First-principles data

r²SCAN ΔSCF on r²SCAN+rVV10 geometries predicts that a C atom (in C16H40N4Ta; bonded to 3 H and C; one of 9 alike) of reacted Ta(NtBu)(NEt2)3 (turned into C16H40N4Ta (with H from the slab, on O)) on hydroxylated m-HfO2(-111) with terminal and bridging OH coverages of 2.3 and 2.3 nm⁻² (adsorbed at an areal density of 0.57/nm²) (remark: its lab check passed, but had no case like this; other products may be lower) has a core-level C 1s binding energy (from the vacuum level of the adsorbate-free surface, calibrated to one measured line) of 289.84 eV.
PBEsol ΔSCF on r²SCAN+rVV10 geometries gives a C atom (in CH3Ga; bonded to 3 H and Ga) of reacted GaMe3 (split into CH3Ga (on N) and 2 × CH3 (on Si)) on adsorbate-free β-Si3N4(10-10) (adsorbed at an areal density of 0.76/nm²) (remark: its lab check passed, but had no case like this; other products may be lower) a core-level C 1s binding energy (from the vacuum level of the adsorbate-free surface, calibrated to one measured line) of 290.64 eV.
PBEsol ΔSCF on r²SCAN+rVV10 geometries predicts that a C atom (bonded to H, 2 C and Mo, and to Mo of the surface; one of 2 alike) of intact adsorbed Mo(C6H6)2 on bare Mo(110) (coverage 0.89 per nm²) (remark: its lab check passed, but had no case like this; partly dissociated, with a bond stretched by over 18%) has a core-level C 1s binding energy (from the Fermi level, calibrated to one measured line) of 284.48 eV.
r²SCAN ΔSCF on r²SCAN+rVV10 geometries gives a C atom (in C9H15Pt; bonded to H, 2 C and Pt; one of 2 alike) of the adsorbed product of the step Pt(MeCp)Me3 → C9H15Pt* + H* (Pt(MeCp)Me3 dissociates at a C-H bond of the ring's methyl) on pristine platinum (111) substrate (adsorbed at an areal density of 0.94/nm²) (remark: its lab check passed, but had no case like this; the program warned about the relaxation's electronic state; the product may have lower forms) a core-level C 1s binding energy (from the Fermi level, calibrated to one measured line) of 284.41 eV.
HSE06 ΔSCF on r²SCAN+rVV10 geometries gives a C atom (in C3H9Si; bonded to 3 H and Si; one of 3 alike) of reacted SiMe3Cl (split into C3H9FSi (with F from the slab, with no bond to the surface) and Cl (on Ga)) on GaN(10-10), with one F on each top Ga and one H on each top N (adsorbed at an areal density of 1.01/nm²) (remark: its lab check passed, but had no case like this; other products may be lower) a core-level C 1s binding energy (from the vacuum level of the adsorbate-free surface, calibrated to one measured line) of 289.95 eV.
RPBE ΔSCF on r²SCAN+rVV10 geometries gives a C atom (in CH3Al; bonded to 3 H and Al) of the adsorbed product of the step AlMe2* → AlMe* + Me* (earlier: AlMe3 monomer dissociates at its bond to Me) on pristine copper (111) substrate (adsorbed at an areal density of 1.14/nm²) (remark: its lab check passed, but had no case like this; the product may have lower forms; the hole is probably overscreened in this small cell) a core-level C 1s binding energy (from the Fermi level, calibrated to one measured line) of 283.93 eV.
r²SCAN ΔSCF on r²SCAN+rVV10 geometries predicts that a C atom (in C2H5; bonded to 2 H and C, and to 2 W of the surface) of the adsorbed product of the step ZnEt2 → ZnEt* + Et* on 0.5 ML O(3-fold hollow)/W(110)-(2×1) (adsorbed at an areal density of 0.88/nm²) (remark: its lab check passed, but had no case like this; the product may have lower forms) has a core-level C 1s binding energy (from the Fermi level, calibrated to one measured line) of 283.69 eV.
PBEsol ΔSCF on r²SCAN+rVV10 geometries gives a C atom (bonded to N and 2 C) of intact adsorbed aniline on hydroxylated (0001) slab of hexagonal La2O3 (OH coverage: 10.0 nm⁻²) (adsorbed at an areal density of 0.83/nm²) (remark: its lab check passed, but had no case like this; one of several forms of this termination; the surface is metastable, as it has a lower form; a bond of the surface opens; a little less sure, as it converged slowly) a core-level C 1s binding energy (from the vacuum level of the adsorbate-free surface, calibrated to one measured line) of 290.29 eV.
HSE06 ΔSCF on r²SCAN+rVV10 geometries predicts that a C atom (bonded to 3 H and Si; one of 3 alike) of intact adsorbed SiMe3Cl on bare α-Al2O3(1-102) (coverage 0.82 per nm²) (remark: its lab check passed, but had no case like this; at best metastable, as a reacted form is lower) has a core-level C 1s binding energy (from the vacuum level of the adsorbate-free surface, calibrated to one measured line) of 289.82 eV.
r²SCAN ΔSCF on r²SCAN+rVV10 geometries predicts that a C atom (in C4F6; bonded to 2 F and 2 C; one of 2 alike) of reacted hexafluorobutadiene (rearranged) on clean (101)-oriented anatase-type TiO2 surface (adsorbed at an areal density of 0.86/nm²) (remark: its lab check passed, but had no case like this; other products may be lower) has a core-level C 1s binding energy (from the vacuum level of the adsorbate-free surface, calibrated to one measured line) of 296.38 eV.
RPBE ΔSCF on r²SCAN+rVV10 geometries predicts that a C atom (bonded to H and C, and to 2 Ru of the surface; one of 2 alike) of intact adsorbed C2H2 on Ru(0001) surface with a 1/4 ML p(2×2) oxygen adlayer in hcp hollow sites (adsorbed at an areal density of 0.99/nm²) has a core-level C 1s binding energy (from the Fermi level, calibrated to one measured line) of 283.46 eV.
PBEsol ΔSCF on r²SCAN+rVV10 geometries predicts that a C atom (in C2CoNO3; bonded to O and Co, and to Ir of the surface) of reacted Co(CO)3(NO) (split into C2CoNO3 (on Ir) and CO (on Ir)) on pristine iridium (111) substrate (adsorbed at an areal density of 0.98/nm²) (remark: its lab check passed, but had no case like this; other products may be lower) has a core-level C 1s binding energy (from the Fermi level, calibrated to one measured line) of 285.66 eV.
PBEsol ΔSCF on r²SCAN+rVV10 geometries gives a C atom (bonded to 3 H and N; one of 2 alike) of intact adsorbed SiMe3(NMe2) on fluorinated wurtzite ZnO(10-10), with 11.9 F per nm² (coverage 0.75 per nm²) (remark: its lab check passed, but had no case like this; the surface is metastable, as it has a lower form; a bond of the surface opens) a core-level C 1s binding energy (from the vacuum level of the adsorbate-free surface, calibrated to one measured line) of 292.07 eV.
PBEsol ΔSCF on r²SCAN+rVV10 geometries gives a C atom (bonded to H and 2 C, and to Pd of the surface) of intact adsorbed hexafluoroacetylacetone (enol) on bare Pd(111) (coverage 0.95 per nm²) (remark: its lab check passed, but had no case like this) a core-level C 1s binding energy (from the Fermi level, calibrated to one measured line) of 284.38 eV.
r²SCAN ΔSCF on r²SCAN+rVV10 geometries predicts that a C atom (in C5H7O2; bonded to 3 H and C; 1.5 Å above the adsorbate-free surface's top heavy atom) of reacted acetylacetone (enol) (split into C5H7O2 (on Ga) and H (on O)) on hydroxylated β-Ga2O3(010), with 5.8 terminal OH and 5.8 bridging OH per nm² (coverage 0.73 per nm²) (remark: its lab check passed, but had no case like this; other products may be lower) has a core-level C 1s binding energy (from the vacuum level of the adsorbate-free surface, calibrated to one measured line) of 289.91 eV.
PBEsol ΔSCF on r²SCAN+rVV10 geometries predicts that a C atom (bonded to H and 2 C, and to Cu of the surface) of intact adsorbed hexafluoroacetylacetone (enol) on clean Cu2O(111) (adsorbed at an areal density of 0.81/nm²) (remark: its lab check passed, but had no case like this; another termination may be more stable; the surface is metastable, as it has a lower form; includes a rearrangement of the slab; at best metastable, as a reacted form is lower) has a core-level C 1s binding energy (from the vacuum level of the adsorbate-free surface, calibrated to one measured line) of 289.69 eV.